When SiH3(NMe2) adsorbed on amorphous Si3N4 with 4.3 NH2 and 4.3 NH per nm² (coverage 0.86 per nm², intact) is calculated with r2SCAN+rVV10 (remark: one small patch, and a learned potential made the glass; the surface is metastable, as it has a lower form), the shortest donor-H-to-acceptor distance in N-H···N hydrogen bonds from the surface is 2.11 Å, the largest change in Si-N bond length on adsorption is 0.038 Å and the largest change in Si-H bond length on adsorption is -0.019 Å.
We ran r2SCAN+rVV10 on HNMe2 adsorbed on α-cristobalite SiO2(101) with 4.9 single silanols per nm² (coverage 0.61 per nm², intact) and found that its closest H···N hydrogen-bonding contact, surface O-H as donor is 1.49 Å and its largest change in C-N bond length on adsorption is 0.012 Å.
We ran r2SCAN+rVV10 on SF₄ on OH/H-terminated Si(100)-(2×1), one of each per dimer, with the OH groups all on one side of the dimer row (coverage 0.85 per nm², intact) (remark: at best metastable, as a reacted form is lower in r2SCAN+rVV10) and found that its closest H···F hydrogen-bonding contact, surface O-H as donor is 1.83 Å and its largest change in S-F bond length on adsorption is 0.094 Å.